Computed values

Formula & Space group & System & Method & Electron affinity [eV] & observed \\
\hline
Mo$_2$SeTe$_3$ & C2/m & atomically thin sheet, 2 layers & r2SCAN+rVV10 & 4.14 & - \\
CdSnO$_2$(110) surface & P2$_1$/m & 8.3 Å film & HSE & 3.20 & - \\
CaCu$_2$S$_2$(11$\bar{2}$0) surface & P$\bar{3}$m1 & 15.4 Å film & HSE & 2.36 & - \\
Al$_2$PSb(11$\bar{2}$0) surface & R3m & 10.3 Å film & DFT-LDA & 4.68 & - \\
RbMoTeO$_6$(11$\bar{2}$0) surface & P312 & 10.7 Å film & HSE & 4.38 & - \\
Sr$_2$NF(001) surface & Fd$\bar{3}$m & 13.2 Å film & r2SCAN+D4 & 1.32 & - \\
InAs(001) surface & P4$_2$/mnm & 8.6 Å film & PBEsol+D3(BJ) & 4.26 & InAs (phase not stated): electron affinity 4.9 eV (vacuum-cleaved surface) \\
Cu$_2$HfS$_2$Se(100) surface & C2/m & 9.2 Å film & r2SCAN+SOC & 3.56 & - \\
In$_2$GaP$_2$Sb(100) surface & I$\bar{4}$m2 & 4.2 Å film & DFT-LDA & 4.26 & - \\
CdZnO$_2$(010) surface & Pna2$_1$ & 10.3 Å film & GGA-PBEsol & 5.25 & - \\
InAl4As2Sb3 & Cm & (010) surface, 4.3 Å film & rMS-RPBEl & 3.49 & - \\
Cd$_3$SnSe$_4$(100) surface & I$\bar{4}$2m & 6.2 Å film & r²SCAN & 4.95 & - \\